Simulation summary

C19H16ClNO (space group P-1) was studied in r2SCAN+rVV10, where its electron effective mass equals 2.40 m0.